DFT results

AuCuIn₄Sc₆ (space group I4/mmm), -1.5% (001) biaxial strain; MACE-MPA-0 (machine-learned potential) (remark: without LO-TO splitting); highest zone-center phonon frequency: 201 cm-1